DFT results

Formula  Symmetry  Case  Theory  Result
CoGeIrTi  No. 119  +2% uniaxial strain along [001]  SG4  total energy per atom referenced to zero strain 4.001 meV/atom; longitudinal stress in uniaxial tension (+) or compression (−) 5.072 GPa
ordered Mg0.4Cd0.6S  No. 44  +1% biaxial strain in the (100) plane  LDA  total energy per atom referenced to zero strain 1.344 meV/atom; avg. in-plane stress (+ = tension) 0.917 GPa